4H-SiC, vanadium substituting for Si adjacent to C on the Si site, 4H polytype, charge -1, C1 symmetry, local vibrational mode: the 5th highest of 5 found about its light atoms, mostly of atoms other than the defect's C, in a phonon gap by DFT-r2SCAN (remark: its lab check passed, but had no case like this; the defect has a further local mode, which wasn't calculated) → harmonic vibrational frequency shift on substituting ¹³C for the defect's ¹²C -2.1 cm-1
uncovered (110) face of tungsten, band of the umbrella of CH3 bonded to C (the higher in wavenumber of 2 such; one mode per cell) at the reacting site after the step Ru(dmbd)(CO)3 → Ru(dmbd)(CO)2* + CO* (dmbd = 2,3-dimethylbutadiene), 1.1 nm² per periodic cell by DFT-PBEsol (remark: such values missed their lab check in r2SCAN+rVV10; the product may have lower forms) → harm. freq. 1339 cm-1